Computed values

Q: What does TASK give for Hf2Sn3S4Se6 (P3m1) (+0.75% biaxial strain in the (0001) plane)?
A: The mean electron mass is 0.59 m_e.

Q: What does HSE06 hybrid DFT give for N-niobia (C2/m) (-2% equibiaxial strain in (001))?
A: The mean electron mass is 0.75 m_e.
As measured, unstrained Nb2O5 (phase not stated) has an electron mass of 3 m_e (density-of-states).

Task: estimate the r²SCAN+D3(BJ) result for Rb₂SrCaAsP (Pm).
Answer: mean electron mass 0.27 m_e

Q: What does PBEsol+D3(BJ) give for C₈H₁₂ (C2/c) (remark: doubtful)?
A: The mean electron mass is 2.97 m_e.

Task: estimate the DFT-LDA result for Ca₂SOCl₂ (C2) (remark: doubtful).
Answer: mean electron mass 0.62 m_e

Task: estimate the GLLB-SC result for a free-standing 2D crystal of InSiTe₃ (biaxial strain ε∥ = +1.5%).
Answer: mean electron mass 0.36 m_e

Q: What does MGGAC give for RbAuF₆ (R3̄m) (remark: doubtful)?
A: The mean electron mass is 3.79 m_e.

Task: estimate the DFT (PBEsol) result for CaBi2O6 (P-31m) (-0.5% biaxial strain in the (10-10) plane).
Answer: mean electron mass 0.33 m_e

Task: estimate the DFT (PBEsol) result for Ba2SrPbTe4 (P2/m) (remark: doubtful).
Answer: mean electron mass 0.39 m_e

Task: estimate the EV93 result for CsGaBr₆ (P1) (remark: doubtful).
Answer: mean electron mass 3.14 m_e

Q: What does r2SCAN meta-GGA give for GaB₄As₃PSb (P1) (under 12 GPa pressure) (remark: doubtful)?
A: The mean electron mass is 0.30 m_e.

Q: What does PBEsol+D3(BJ) give for C₅N₄ (R3c) (+2% equibiaxial strain in (112̄0)) (remark: doubtful)?
A: The mean electron mass is 2.84 m_e.

Q: What does DFT (PBEsol) give for SrPb₂SnTe₃S (Pm) (remark: doubtful)?
A: The mean electron mass is 0.29 m_e.

Q: What does HSE06 hybrid DFT give for RbNaGeF₆ (P312)?
A: The mean electron mass is 0.61 m_e.

Task: estimate the DFT-LDA result for wurtzite copper(I) hydride (+1.2% equibiaxial strain in (0001)).
Answer: mean electron mass 0.16 m_e

Task: estimate the HSE06 hybrid DFT result for Sn₂H₂Cl₄ (P2₁/c) (under 1 GPa pressure) (remark: doubtful).
Answer: mean electron mass 1.27 m_e

Q: What does rev-vdW-DF2 give for Hf2Pt3SSe9 (Cm) (remark: doubtful: the gap is so narrow that the bands may be inverted)?
A: The mean electron mass is 0.66 m_e.

Task: estimate the r2SCAN meta-GGA result for ZnB₂GeO₆ (R3̄).
Answer: mean electron mass 0.60 m_e

Task: estimate the TASK result for Lu₂ZnPtO₆ (C2/m) (remark: doubtful).
Answer: mean electron mass 1.96 m_e

Task: estimate the HSE06 hybrid DFT result for K3BSb2 (C2/c).
Answer: mean electron mass 0.69 m_e

Task: estimate the HSEsol result for scandium mononitride (P4₂/mnm).
Answer: mean electron mass 0.50 m_e

Q: What does MS0 give for Sr₄TiGeO₈ (Cmmm) (remark: doubtful)?
A: The mean electron mass is 1.80 m_e.

Task: estimate the HSE06+D3 result for AlGa₃S₄Cl₄ (Cm).
Answer: mean electron mass 0.43 m_e

Q: What does r²SCAN+D3(BJ)-ATM give for C₂₄H₂₀Si (P4̄2₁c) (+0.5% equibiaxial strain in (110))?
A: The mean electron mass is 1.86 m_e.

Q: What does TASK give for Rb2MgZn2S4 (C2/m) (remark: doubtful)?
A: The mean electron mass is 0.53 m_e.

Task: estimate the r2SCAN meta-GGA result for PbCd₅S₄Se₂ (P3m1).
Answer: mean electron mass 0.21 m_e

Q: What does LAK give for HfSnO₄ (P4/nmm)?
A: The mean electron mass is 0.28 m_e.

Task: estimate the r²SCAN+D3(BJ) result for dimorphite (tetraarsenic trisulfide) (under 1 GPa pressure).
Answer: mean electron mass 0.94 m_e

Task: estimate the DFT (PBEsol) result for strontium sulfite (P2₁/m).
Answer: mean electron mass 0.99 m_e

Task: estimate the r2SCAN meta-GGA result for Hg₃Cd₅S₇Se (P3m1).
Answer: mean electron mass 0.08 m_e

Task: estimate the HSE06 hybrid DFT result for K₂AcBiTe₄ (P2/m) (remark: doubtful).
Answer: mean electron mass 0.25 m_e

Q: What does rVV10 give for CI₃F (Pnma) (under 6 GPa pressure) (remark: doubtful)?
A: The mean electron mass is 0.98 m_e.